{"compound": "ZnMgGeO4", "space_group": "P4122, no. 91", "method": "r²SCAN", "hole polaron effective mass [m_0]": 4.7}
{"compound": "In2Li2SiS6", "space_group": "Cc, no. 9", "method": "r²SCAN", "hole polaron effective mass [m_0]": 2.1}